Simulation summary

Ge₂SnSSe₂ [C2], C2 ordered phase, 50% dissimilar pairs | LDA (remark: doubtful: it relaxed to a cell whose proportions differ from the given one's by over 8%) | formation energy from the elements -0.29 eV per atom
CaZrPb₂O₆ [P4mm] | MACE-MPA-0 (machine-learned potential) (remark: doubtful: it relaxed to a cell whose proportions differ from the given one's by over 8%) | formation energy from the elements -2.17 eV per atom
Ag₈Al [I4/mmm] | PBEsol | formation energy from the elements -0.04 eV per atom
C10H9ClN2O [P-1] | rVV10 (remark: doubtful: the cell isn't fully relaxed) | formation energy from the elements -0.17 eV per atom
ordered Sn₀.₅Ge₀.₅Se₂ [P-42c] | SevenNet-l3i5 (machine-learned potential) | formation energy from the elements -0.28 eV per atom
Cu₅Hg₂Al [I4/mmm] | PBEsol | formation energy from the elements -0.01 eV per atom
Pb₄PtSe₂Te₃ [I4mm] | PBEsol | formation energy from the elements -0.28 eV per atom
Sr₂Cu₂CdGe₃ [Amm2] | r2SCAN | formation energy from the elements -0.36 eV per atom
K₃AlF₆ [Fm-3m], initially in the Fm-3m phase | r2SCAN | formation energy from the elements -3.44 eV per atom; vs lab value: K3AlF6 (I41/a): formation enthalpy -3358.1 kJ/mol
ordered Sn₀.₄Ge₀.₆Te [Immm] | MS-B86bl | formation energy from the elements -0.13 eV per atom
FeCuNi₅ [Imm2] | SevenNet-0 (machine-learned potential) | formation energy from the elements 0.02 eV per atom
TiPt₂ [I4₁/amd] | r2SCAN (remark: doubtful: it includes the strain energy of another functional's geometry) | formation energy from the elements -0.92 eV per atom
Sn4GeSi3 [Cm] | SevenNet-0 (machine-learned potential) | formation energy from the elements 0.13 eV per atom
ordered Mg₀.₅Hg₀.₅S [Pmc2₁] | vdW-DF3-opt1 | formation energy from the elements -0.88 eV per atom
Ni₃Au₂AgBi₂ [Amm2] | PBEsol | formation energy from the elements 0.19 eV per atom
ordered GaTe₀.₂₅Se₀.₅S₀.₂₅ [P3m1] | rev-vdW-DF2 | formation energy from the elements -0.51 eV per atom